When V3Mo4 (space group I4/mmm) (-0.75% biaxial strain in the (110) plane) is calculated with DFT-PBEsol, the volume is 14.1 Å³ per atom.

When Fe4Ti3Si (space group Im-3m) (at 15 GPa) is calculated with mBEEF, the volume is 11.2 Å³ per atom.